Simulation summary

| compound | symmetry | system | measured | method | remark | result |
|---|---|---|---|---|---|---|
| layered hexagonal (held flat) AlN with Ca on 12.5% of the cation sites and Ti on 12.5% of the cation sites | - | stress-free, one quasi-random Al36Ca6Ti6N48 cell | - | r2SCAN+rVV10 | - | effective coordination number of Al 4.4; mean bond length of Al 1.958 Å; effective coordination number of Ti 4.6; mean bond length of Ti 1.992 Å; effective coordination number of Ca 4.9; mean bond length of Ca 2.234 Å |
| gas-phase reaction MoOCl3 → MoOCl2 + Cl | - | - | - | a collision-limit estimate on ωB97M-V//PBE0-D3(BJ) with Lindemann falloff | not checked against measurements | log10 of an upper bound on the rate constant in s⁻¹ (300 °C, in 100 Pa of N2) -13.0 |
| the gas-phase dissociative ionization e⁻ + FeF(CO)2 → FeF(CO)⁺ + CO + 2 e⁻ | - | - | - | PBE0-D3(BJ)//ωB97X-D3(BJ) | not checked against measurements; a ground state's spin is unsure | thermochemical threshold energy at 0 K 8.91 eV |
| bare a-InGaZnO₄ surface | - | surface Zn atom (bonded to 3 O, and to 2 F of the adsorbate; 3.1 Å below the adsorbate-free surface's top heavy atom) beside reacted F2 (split into F (on Ga and Zn) and F (on Zn)), adsorption density 0.86 nm⁻² | - | r2SCAN ΔSCF on r2SCAN+rVV10 geometries | its lab check passed, but had no case like this; one small patch, and a learned potential made the glass; its calibration, in a metal, may not carry over; other products may be lower | core-level Zn 2p3/2 binding energy (from the vacuum level of the adsorbate-free surface, calibrated to one measured line) 1027.61 eV |
| amorphous In-Ga-O with In:Ga = 3:1 | - | O atom (bonded to 4 In; 2.51 Å from the defect) at interstitial H (charge +1; as a hydroxyl; nearest metals In at 2.6 Å, In at 2.7 Å, In at 2.8 Å, In at 2.9 Å and In at 3.0 Å) | - | DFT-r2SCAN | not checked against measurements; a learned potential made the glass; includes a lasting rearrangement of the glass; without the cell's charged background, about 0.2 eV higher per unit of positive charge; with the core hole its sign may differ | initial-state O 1s binding-energy shift (relative to its element's mean in the defect-free film) 0.23 eV; initial-state O 1s binding-energy shift (relative to the same atom without the defect) -0.09 eV |
| Cu | Fm-3m | - | bulk modulus = 137 GPa (fcc, 298 K) | DFT-r2SCAN | - | bulk modulus 162 GPa |
| the gas-phase protolysis SiH4 + HI → SiH3I + H2 | - | - | - | PW6B95-D3(BJ)//ωB97X-D3(BJ) | - | reaction enthalpy at 298 K -64.8 kJ/mol |
| clean (110) surface of molybdenum | - | reaction Ru(tmm)(CO)3 → C7H5O3Ru* + H* (by C-H scission; Ru(tmm)(CO)3 = tricarbonyl(trimethylenemethane)ruthenium) at a full inhibitor layer of bis(dimethylamino)dimethylsilane (bound by SiMe2(NMe2)2 → SiC6H17N2* + ½ H2; 2.0 per nm²), in-plane cell area 1.54 nm², pressure of the gas 10 Pa | - | transition-state theory on r2SCAN+rVV10 | not checked against measurements; an unconfirmed saddle; the inhibitors move aside, over an unknown barrier; with estimated vibrations | log10 of the reverse rate constant in s⁻¹ (250 °C) 9.5; log10 of the reaction probability per collision (250 °C) -0.1 |
| aqueous-phase HCl attack that cleaves the Al–O bond of the Al-silicate model cluster Al(OH)₂(H₂O)-OSi(OH)₃ | - | 3 more waters included explicitly, 1 mol dm⁻³ etchant with its components already associated, metal first takes up the new ligand | - | LC-ωPBE-D3(BJ)/SMD//B3LYP-D4 | this method missed its lab check; the change with temperature is unreliable; the metal has fewer neighbors than in many solids, so may react far more easily than its film; the metal may hold too few waters; ωB97M-V's barriers on metals are below measured ones; forms with a further bridge, which can be much lower, were left out | log10 of the Eyring rate per bond in s⁻¹ (80 °C, 1 mol/L of preassociated etchant) 5.5 |
| orthorhombic ordered Hf₀.₅Zr₀.₅O₂ | Cmmm | interstitial hydrogen atom (Hᵢ) | - | DFT-HSE06 | a lower state may be missing; the carriers may be the host's own; the host's gap may be too narrow | transition level above valence band (+1/-1) 4.15 eV; transition level below conduction band (+1/-1) 1.16 eV |
| a parallel bilayer of WSe2 with its upper layer shifted 1/6 of the cell's long diagonal from AbA AbA stacking | - | under a vertical pressure of 2 GPa, sites lettered from the bottom, anions in capitals, AbA BcB is at 1/3 | - | r2SCAN+rVV10 | not checked against measurements | energy (enthalpy) relative to AbA BcB stacking 81.90 meV per unit cell; interlayer spacing between the facing atomic planes 3.380 Å; electrostatic potential step (vacuum above minus below) -13.9 mV |
| gaseous Co(HCOO)Cp | - | - | - | r2SCAN-D4//ωB97X-D3(BJ) | - | energy of the doublet relative to the quartet 0.2 kJ/mol |
| gas-phase dissociation GaMe2(OiPr) → GaMe(OiPr) + CH3 | - | - | - | CCSD(T)//ωB97X-D3(BJ) | not checked against measurements | bond dissociation energy at 0 K 3.25 eV |
| amorphous multicomponent oxide with In, Ga and Zn cations in a mole ratio of 5:1:6 | - | O atom (bonded to 2 In, 1 Ga and 1 Zn; 2.89 Å from the defect) at an O vacancy holding two H (charge +2; as one H on metal and a hydroxyl; the missing O was bonded to 1 In, 1 Ga and 1 Zn; nearest metals Zn at 1.7 Å, Ga at 2.0 Å, In at 2.8 Å, Zn at 3.3 Å and Zn at 3.3 Å) | - | HSE06 on r2SCAN geometries | such values missed their lab check; a learned potential made the glass | quadrupole coupling C_Q of ¹⁷O 3.31 MHz |
| Ta at the Σ5 (210)[001] symmetric tilt grain boundary of Ir (fcc) | - | substitutional at Ir site, 1.21 solute atoms/nm² | - | DFT-r2SCAN | - | shortest Ta-Ir distance 2.62 Å; Bader charge of the Ta solute 1.77 e; expansion normal to the boundary, relative to the clean one 0.02 Å |
| reaction Sc(CH3CH(CH2)CH3)Cp2* → Sc(CH3C(CH2)CH3)Cp2* + H* on Al/Sc-terminated Al3Sc(111) | - | - | - | optB88-vdW//rev-vdW-DF2 | this method puts whole depositions too far uphill; a pose with a barely broken bond is lower | reaction energy (each species adsorbed separately) 0.12 eV |
| PbI₄⁺ → I⁺ + PbI₃ in the gas phase | - | - | - | ωB97M-V//ωB97X-D3(BJ) | not checked against measurements | dissociation energy at 0 K 2.76 eV |
| hexagonal Os | P6₃/mmc | substrate-free layer, 0.41 nm thick, parallel to the (11-20) plane, 3 monolayers, 300 K, transport along [0001] | - | RPBE on rescaled r2SCAN geometries | not checked against measurements; functionals differ widely on its moments | ballistic conductance per width (Fermi level shifted by -0.2 eV) 6.68 G₀/nm; ballistic conductance per width (Fermi level shifted by -0.1 eV) 6.99 G₀/nm; ballistic conductance per width (Fermi level shifted by +0.1 eV) 7.83 G₀/nm; ballistic conductance per width (Fermi level shifted by +0.2 eV) 8.10 G₀/nm |
| alpha-quartz GeO₂ | - | interstitial hydrogen atom (Hᵢ), charge 0, spin 1/2, about C1 symmetry, nucleus: O with 2 Ge at 1.74 to 1.76 Å, 3.17 Å from the atom with the most spin | - | DFT-HSE06 | this charge is never the stable one | isotropic ¹⁷O hyperfine coupling a -20.5 MHz; axial ¹⁷O hyperfine coupling b (A∥ = a + 2b) -1.04 MHz; quadrupole coupling eQVzz/h of ¹⁷O -7.74 MHz; field-gradient asymmetry η 0.58; net spin on the atom (in its Voronoi cell) 0.022 electrons; net s spin on the atom (in its PAW sphere) 0.002 electrons |
| aqueous conversion of [Cu(C3H10N2)(H2O)]⁺ (distorted trigonal planar, singlet, ligand bound by 2 amine N) to [Cu(C3H10N2)(H2O)2]⁺ (tetrahedral, singlet, ligand bound by 2 amine N) | - | balanced by liquid water; ligand, in any protonation state: 1,3-diaminopropane | - | r2SCAN-D4/SMD//B3LYP-D4 with no outer waters | not checked against measurements | standard Gibbs energy change at 25 °C 5.6 kJ/mol |
| α-cristobalite SiO₂(101) slab with single (Q3) silanols at a coverage of 4.9 nm⁻² | - | Cl atom (bonded to Zr; accepting an H bond from O; one of 4 alike) of intact adsorbed ZrCl4, adsorption density 0.61 nm⁻² | - | PBEsol ΔSCF on r2SCAN+rVV10 geometries | not checked against measurements | core-level Cl 2p3/2 binding-energy shift (relative to Cl bonded to Zr in gaseous ZrCl4) -1.94 eV |
| gaseous CHF2O | - | name: difluoromethoxy radical | - | r2SCAN-D4//ωB97X-D3(BJ) | this method's mean absolute error is over its lab check's limit | adiabatic electron affinity 3.62 eV |
| amorphous multicomponent oxide with In, Ga and Zn cations in a mole ratio of 2:1:2 | - | 91 O atoms, pristine structure from quench run 1 | - | DFT-r2SCAN | such values missed their lab check; a learned potential made the glass | mean size of the quadrupole coupling C_Q of ¹⁷O (over all) 3.15 MHz; mean size of the quadrupole coupling C_Q of ¹⁷O (over the 37 bonded to 3 metals) 4.40 MHz; mean size of the quadrupole coupling C_Q of ¹⁷O (over the 54 bonded to 4 metals) 2.29 MHz |
| amorphous HfO₂ surface bearing 6.7 OH groups per nm² | - | (cyclopentadienyl)tris(dimethylamido)hafnium adsorbed on a full inhibitor layer of benzenethiol (bound by PhSH + OH* → C6H5S* + H2O; 4.2 per nm²), less one molecule per cell,, supercell area of 1.19 nm² | - | r2SCAN+rVV10 | one patch of a glass that a learned potential made | shortest distance from the molecule's H to an inhibitor's S 2.73 Å; height of the precursor's Hf above the undisturbed layer's top heavy atom 1.4 Å; net Bader charge of the adsorbed molecule -0.01 e |